amorphous SiO2 with 4.1 OH per nm², C atom (in C2H6HfO2; bonded to 3 H and O; 0.9 Å above the adsorbate-free surface's top heavy atom) of the adsorbed product of the step O-H* + O-Hf(OMe)3* → (O)2Hf(OMe)2* + MeOH (earlier: Hf(OMe)4 monomer binds at O-H and loses OMe as MeOH), coverage 0.69 per nm²; PBEsol ΔSCF on r²SCAN+rVV10 geometries (remark: its lab check passed, but had no case like this; one small patch, and a learned potential made the glass; the surface is metastable, as it has a lower form; the product may have lower forms); E_B(C 1s) (adsorbate-free surface E_vac = 0, calibrated to one experimental line): 292.49 eV